Calculated properties

1. O$_{24}$P$_6$TaTeTi$_2$ [R3]: r²SCANh cell volume per atom 13.4 Å3/atom
2. B$_2$GaMoTa [Pmmn]: r²SCAN D$_{calc}$ 10.67 g/cm3, cohesive energy per atom 6.31 eV/atom, density of states at the Fermi energy 0.209 per eV per atom